DFT results

When an O atom (neighbours Ga at 1.84 Å (which has 3 O), Zn at 1.92 Å (4 O), Zn at 1.95 Å (4 O); 3.33 Å from the defect) at an O vacancy holding one H (charge 0; as H on metal; the missing O was bonded to 2 Ga and 1 Zn; nearest metals Ga at 1.6 Å, Ga at 2.0 Å, Zn at 2.2 Å, Ga at 3.3 Å and Ga at 3.5 Å) in amorphous GaZnO_x (Ga/Zn = 1/1) is calculated with LAK on r²SCAN geometries (remark: a learned potential made the glass; it may ionize in a larger cell; this form is never the stable one in HSE06), the Ns↑ − Ns↓ in the atom's PAW sphere is 0.007 electrons and the p-electron spin moment of the atom within its PAW sphere is 0.049 electrons.

When the reaction In-O + HF → In-F + H-O of one molecule with one In-O bond in amorphous In₂O₃ network (for one 2.18 Å bond chosen as representative, with 6 O around the In under attack and 4 In around the leaving O, at 102°, 104° and 128° to the bond) is calculated with PBE0-D3(BJ) on r²SCAN+rVV10 geometries (remark: a learned potential made the glass), the calculated supercell bandgap at the Γ point prior to insertion of the molecule is 2.79 eV.

We ran r²SCAN-D4//ωB97X-D3(BJ) on an intermediate in the gas-phase protonolysis reaction AlCl₃ + N₂H₄ → Al(NH₂NH)Cl₂ + HCl (singlet, whose only reacting bonds are the old H-N and the new Al-N, off the path) (remark: not checked against measurements) and found that its 298 K enthalpy referenced to the isolated reactants is -11.0 kJ mol⁻¹.

When a Ga atom (bonded to 4 O at 1.84 to 1.88 Å) in amorphous InGaZnO4 of low density (5.53 g/cm³) (defect-free, quenched sample 3) is calculated with HSE06 on r²SCAN geometries (remark: such values missed their lab check; a learned potential made the glass), the ⁷¹Ga C_Q is 12.4 MHz.

When rutile TiO₂ with 1 Ti replaced by Hf in a supercell of 8 formula units ((101) layer strained to match RuO₂ in plane, space group P1̄, indexed on the ideal rutile cell) is calculated with LDA (remark: the same calculation in PBEsol on the r2SCAN+rVV10 structure missed its lab check; for one orientation of the dopants), the a-axis high-frequency permittivity ε∞ is 7.24, the high-frequency dielectric constant along b is 6.97 and the optical dielectric constant along the c axis is 8.19.

When non-defect In-O bond near the interface of a-InGaZnO₄ covered by a-SiO₂ (1.8 Å into the amorphous InGaZnO4 from interface 1, total charge 0, reaction: In-O + H2 → In-H + H-O) is calculated with RPBE (remark: one path at one site in one model; not checked against measurements), the EIS − E(site⁰) − E(H₂, gas) is 1.25 eV, the ETS relative to neutral site + H₂(g) is 1.53 eV and the energy of the final state with respect to the neutral site plus free H₂ is 1.48 eV.

When aqueous [VOCl2(H2O)3]⁺ (distorted octahedral, singlet) is calculated with ωB97M-V/SMD//B3LYP-D4 with no outer waters, the lowest V–Cl WBI is 0.92, the greatest Wiberg index W(V–Cl) is 0.93, the Wiberg bond index (WBI) of the V–oxo bond is 2.25, the smallest V–O(water) Wiberg bond index (WBI) is 0.17 and the maximum V–OH₂ Wiberg bond index is 0.34.

When tricarbonyl(trimethylenemethane)ruthenium adsorbed on a full inhibitor layer of acetylacetone (enol) (bound by Hacac + OH* → C5H7O2* + H2O; 3.1 per nm²), less one molecule per cell, on OH-terminated amorphous Ta₂O₅ (4.7 OH nm⁻²) (supercell area of 1.27 nm²) is calculated with optB88-vdW//r²SCAN+rVV10 (remark: not checked against measurements; one patch of a glass that a learned potential made; the slab has a lower form), the molecular ΔE_ads (negative for binding) is -1.08 eV.

When the surface reaction Rh(CH₂CHCH₂)(CH₂CHCH)_ads → Rh(CH₂CHCH₂)_ads + CH₂CHCH_ads over Rh(211) is calculated with rev-vdW-DF2 (remark: the saddle has no imaginary mode on a rigid slab), the breaking Rh-C bond distance at the TS is 2.85 Å, the q_ads(TS), net Bader charge is -0.36 e and the ΔZPE‡ (forward) is 0.03 eV.

We ran r²SCAN+rVV10 on rev-vdW-DF2 geometries on an ordered monolayer of the thiol C18H38S (R-SH → RS* + H*, R = octadecyl, H* on a surface anion) on bare monoclinic HfO2(-111) (4.58 molecules per nm², 2 per cell) (remark: not checked against measurements; protons moved, so the layer isn't quite the equation's product) and found that its monolayer formation energy per molecule from the uncoated substrate and the vapor (negative values favorable) is -2.79 eV.

When an O atom (bonded to 1 Ga and 3 Zn; to 3 Zn without the defect; 2.78 Å from the defect) at interstitial H (charge -1; as H on metal; nearest metals Zn at 1.7 Å, In at 2.0 Å, In at 2.6 Å, Zn at 3.0 Å and Ga at 3.1 Å) in In-Ga-Zn oxide (amorphous, 5:1:6 metal atomic ratio) is calculated with HSE06 on r²SCAN geometries (remark: such values missed their lab check; a learned potential made the glass; usually not the lowest form at this charge), the ¹⁷O quadrupolar coupling constant C_Q is 1.64 MHz.

We ran r2SCAN on a free-standing 3.07 nm thick (100) film of NiSi (Pnma) (48 atomic layers, both faces Si-terminated and cut 0.87 Å above the next Ni layer) and found that its optimized spacing between layers 1 and 2, counted from the top surface is 0.813 Å, its optimized spacing between layers 2 and 3, counted from the top surface is 0.068 Å and its optimized spacing between layers 3 and 4, counted from the top surface is 0.773 Å.